Crystal & Symmetry & Method & Formation energy [eV/atom] \\
\hline
Mg2ScNi9 & R-3m & DFT (PBEsol) & -0.26 \\